{"formula": "YCr5Fe7", "sg": "Imm2, #44", "xc": "PBEsol", "DOS within ~0.4 eV of E_F [states/eV per atom]": 1.185, "spin polarization around the Fermi energy [%]": -4.89, "maximum spin magnetic moment on a single atom [μ_B]": 1.627}